Simulation summary

A Zn atom (bonded to 4 O; to 3 O without the defect; 3.40 Å from the defect) at an O vacancy holding one H (charge +1; as H on metal; the missing O was bonded to 2 In and 2 Zn; nearest metals Zn at 1.5 Å, In at 2.2 Å, In at 2.3 Å, Zn at 2.3 Å and Zn at 3.4 Å) in amorphous 3:1:1 indium-gallium-zinc oxide was studied in HSE06 on r2SCAN geometries (remark: such values missed their lab check; a learned potential made the glass), where its C_Q (e²qQ/h) of ⁶⁷Zn equals 32.2 MHz.

Within r2SCAN, a Zn atom (bonded to 4 O; 3.41 Å from the defect) at an O vacancy holding two H (charge +2; as one H on metal and a hydroxyl; the missing O was bonded to 1 Ga and 3 Zn; nearest metals Ga at 1.7 Å, Zn at 2.1 Å, Zn at 2.3 Å, Zn at 2.9 Å and Ga at 3.4 Å) in amorphous Ga-Zn oxide (Ga:Zn = 1:2) (remark: such values missed their lab check; a learned potential made the glass) is found to have a C_Q (e²qQ/h) of ⁶⁷Zn of 30.6 MHz and an electric field gradient asymmetry parameter of 0.77.

Within HSE06 on r2SCAN geometries, a Zn atom (bonded to 5 O; 3.57 Å from the defect) at an O vacancy holding one H (charge -1; as H on metal; the missing O was bonded to 3 In and 1 Zn; nearest metals In at 2.1 Å, In at 2.1 Å, In at 2.4 Å, Zn at 2.4 Å and Zn at 3.0 Å) in am-InGaZnO4 (remark: such values missed their lab check; a learned potential made the glass; it may ionize in a larger cell; metals trap two of the electrons, and in HSE06 such forms are almost never as stable as charge +1) is found to have a C_Q (e²qQ/h) of ⁶⁷Zn of 28.3 MHz.

Within r2SCAN, a Zn atom (bonded to 4 O; 2.45 Å from the defect) at an O vacancy holding two H (charge 0; as two H on metals; the missing O was bonded to 1 In and 2 Zn; nearest metals Zn at 1.9 Å, In at 2.1 Å, Zn at 2.1 Å, Zn at 2.8 Å and Zn at 3.0 Å) in amorphous In-Ga-Zn oxide (In:Ga:Zn = 5:1:6) (remark: such values missed their lab check; a learned potential made the glass; includes a lasting rearrangement of the glass) is found to have a C_Q (e²qQ/h) of ⁶⁷Zn of 25.0 MHz and an electric field gradient asymmetry parameter of 0.19.

A Zn atom (bonded to 4 O at 1.93 to 2.02 Å) in amorphous ternary oxide containing indium and zinc in a mole ratio of 1 to 5 (quenched, defect-free, sample ID 3) was studied in LAK on r2SCAN geometries (remark: such values missed their lab check; a learned potential made the glass), where its C_Q (e²qQ/h) of ⁶⁷Zn equals -15.3 MHz.

Within LAK on r2SCAN geometries, a Zn atom (bonded to 4 O; 3.85 Å from the defect) at an O vacancy (charge 0; the missing O was bonded to 1 Ga and 3 Zn; nearest metals Zn at 1.5 Å, Ga at 1.6 Å, Zn at 2.0 Å, Zn at 2.7 Å and Zn at 3.5 Å) in amorphous 1:3:6 indium-gallium-zinc oxide (remark: such values missed their lab check; a learned potential made the glass) is found to have a C_Q (e²qQ/h) of ⁶⁷Zn of 22.1 MHz.

Within LAK on r2SCAN geometries, a Zn atom (bonded to 3 O; to 4 O without the defect; 1.87 Å from the defect) at an O vacancy (charge 0; the missing O was bonded to 2 In and 2 Zn; nearest metals In at 1.6 Å, Zn at 1.9 Å, In at 2.2 Å, Zn at 2.7 Å and In at 3.8 Å) in amorphous ternary oxide containing indium and zinc in a mole ratio of 5 to 1 (remark: such values missed their lab check; a learned potential made the glass; it may ionize in a larger cell) is found to have a C_Q (e²qQ/h) of ⁶⁷Zn of 15.4 MHz.

Within LAK on r2SCAN geometries, a Zn atom (bonded to 4 O at 1.93 to 2.12 Å) in amorphous In-Ga-Zn oxide (In:Ga:Zn = 1:2:1) (defect-free, quenched sample 6) (remark: such values missed their lab check; a learned potential made the glass) is found to have a C_Q (e²qQ/h) of ⁶⁷Zn of 42.1 MHz.

A Zn atom (bonded to 5 O; to 4 O without the defect; 3.78 Å from the defect) at an O vacancy holding two H (charge 0; as two H on metals; the missing O was bonded to 2 In and 2 Zn; nearest metals In at 2.1 Å, Zn at 2.3 Å, In at 2.4 Å, Zn at 2.6 Å and Zn at 3.7 Å) in amorphous In-Ga-Zn oxide (In:Ga:Zn = 5:1:3) was studied in LAK on r2SCAN geometries (remark: such values missed their lab check; a learned potential made the glass), where its C_Q (e²qQ/h) of ⁶⁷Zn equals -17.2 MHz.

Within LAK on r2SCAN geometries, a Zn atom (bonded to 4 O at 1.93 to 2.04 Å) in amorphous 1:1:4 indium-gallium-zinc oxide (quenched, defect-free, sample ID 5) (remark: such values missed their lab check; a learned potential made the glass) is found to have a C_Q (e²qQ/h) of ⁶⁷Zn of 19.9 MHz.

Within HSE06 on r2SCAN geometries, a Zn atom (bonded to 4 O; 3.89 Å from the defect) at an O vacancy holding one H (charge +1; as H on metal; the missing O was bonded to 2 Ga and 1 Zn; nearest metals Ga at 1.6 Å, Zn at 2.4 Å, Ga at 2.4 Å, Ga at 3.1 Å and Ga at 3.1 Å) in amorphous ternary oxide containing gallium and zinc in a mole ratio of 2 to 1 (remark: such values missed their lab check; a learned potential made the glass) is found to have a C_Q (e²qQ/h) of ⁶⁷Zn of 26.3 MHz.

Within r2SCAN, a Zn atom (bonded to 3 O and 1 H; to 4 O without the defect; 1.73 Å from the defect) at an O vacancy with one H 3.4 Å away (charge -1; as H on metal; the missing O was bonded to 3 In and 1 Zn; the metals nearest to the vacant site are In at 1.7 Å, Zn at 2.0 Å, Zn at 2.2 Å, Zn at 2.7 Å and Zn at 3.0 Å) in amorphous In-Zn oxide (In:Zn = 1:3) (remark: such values missed their lab check; a learned potential made the glass; it may ionize in a larger cell; metals trap two of the electrons, and in HSE06 such forms are almost never as stable as charge +1) is found to have a C_Q (e²qQ/h) of ⁶⁷Zn of 14.0 MHz and an electric field gradient asymmetry parameter of 0.83.